Calculated properties

DFT (r2SCAN) gives W substituting for Ti in TiTaSi4 [C2] (1 in 5) a lattice constant a of 3.525 Å, a lattice constant b of 13.85 Å, a lattice constant c of 3.564 Å, a mean distance from the doped site to its 10 nearest neighbours of 2.656 Å and a change in volume per atom of 0.268 %.
DFT (PBE) gives an atomically thin sheet of Ta2PdS3Te3 a density of states within about 0.4 eV of the Fermi level of 0.254 states/eV per atom.
DFT (PBEsol) gives a (111)-oriented δ′-Al3Li surface (4.6 Å thin film) a work function of 3.93 eV.
revPBE predicts that TlLi3Se3 [Pm-3m] has a formation energy of -0.72 eV/atom.
DFT (PBE) gives a neutral Cd-on-Zn antisite (site 2 of 4) in MgCdZn4O6 [Cm] (36-atom cell, from the pure elements) a formation energy of 0.95 eV.
PET-OMat-S (machine-learned potential) gives an atomically thin sheet of bismuth tellurium chloride (BiTeCl) [P63mc] (1 monolayer) (remark: doubtful: it includes the strain energy of another functional's geometry) a formation energy of -0.68 eV/atom.
DFT (PBEsol) predicts that InGaZnO4 [R3m] has a volume of 11.7 Å³/atom.
DFT (PBEsol) predicts that Ti2NbHf2C5 [Imm2] has a density of states within about 0.2 eV of the Fermi level of 0.220 states/eV per atom.
SevenNet-l3i5 (machine-learned potential) predicts that InAlGa2Li4O8 [C2] has a formation energy of -2.10 eV/atom.
DFT (PBE) predicts that a neutral aluminum-on-indium antisite (Al(In)) (site 2 of 3) in AlIn3O6 [R3] (40 atoms/cell) has a mean outward shift of the defect site's first shell of neighbours of -0.171 Å and a largest shift of a host atom of 0.235 Å.
r2SCAN+D3(BJ) predicts that SnSi3O8 [Immm] has a computed widest gap near the Fermi level of 4.662 eV and a computed gap between filled and empty levels of 4.662 eV.
DFT (PBEsol) predicts that Ni6TlAlN2 [P4/mmm] has a density of states within about 0.4 eV of the Fermi level of 0.559 states/eV per atom, a shear modulus (Hill average) of 65.11 GPa, a Young's modulus (Hill average) of 176.8 GPa, an elastic constant C11 of 331.7 GPa, an elastic constant C12 of 150.0 GPa and an elastic constant C13 of 151.1 GPa.
DFT (PBEsol) gives a (11-20)-oriented In3PAsSb surface [P3m1] (6.5 Å thin film) a computed smallest direct gap of 0.552 eV.
PBE+D3(BJ) predicts that an atomically thin sheet of Sn2SSe3 [P-3m1] (1 monolayer) has an electron affinity of 5.30 eV.
PET-OMAD-S (machine-learned potential) predicts that Sn5GeN8 [Pm] has a formation energy of 0.16 eV/atom.
SCAN predicts that chlorine replacing oxygen (Cl(O)) (site 1 of 2) in TaCs3O8 [I-42m] (substitution level 1/16) has a net spin moment of the cell of 1 μB and a largest spin moment on one atom of 0.454 μB.
DFT (PBEsol) gives PtPd3Sr2 [R-3m] a volume of 19.6 Å³/atom.
DFT (PBEsol) gives La3Li3Si4 [Amm2] a formation energy of -0.26 eV/atom.
SevenNet-0 (machine-learned potential) gives Ga3ZnAg8Li4 [Pm-3m] a formation energy of -0.23 eV/atom.
DFT (PBE) predicts that barium replacing potassium (Ba(K)) in KRbH2 [R-3m] (substitution level 1/7) (remark: doubtful) has a net spin moment of the cell of 0.480 μB and a largest spin moment on one atom of 0.027 μB.
DFT (PBEsol) predicts that the (110) face of magnesium monoxide (MgO) (11.9 Å thin film) has a surface energy of 2.36 J/m2. Experimentally, MgO (Fm-3m) has a surface energy of 1.2 J/m² (experimental).
revTPSS gives Pb8SeTe7 [C2/m] a computed widest gap near the Fermi level of 0.815 eV and a computed gap between filled and empty levels of 0.815 eV.
PBE0 gives Hg substituting for Li (site 1 of 2) in Li2H2SeO5 [P21] (12.5% Hg) a computed widest gap near the Fermi level of 2.662 eV, a computed gap between filled and empty levels of 1.945 eV, a net spin moment of the cell of 1 μB and a largest spin moment on one atom of 0.470 μB.
DFT (r2SCAN) predicts that zinc replacing platinum (Zn(Pt)) in PtRu3 [Pmm2] (doped with 25% zinc) has a density of states within about 0.4 eV of the Fermi level of 0.982 states/eV per atom.